Crystal, Symmetry, Functional, Hole conductivity effective mass (directional harmonic mean) [m_e]
monoclinic GaAl3O6, Cm, DFT-LDA, 4.276